YAlNb2O8 (C2) | LDA (remark: doubtful: it includes the strain energy of another functional's geometry) | energy of mixing from YNbO4 and AlNbO4 in the C2/c structure 69.78 meV/atom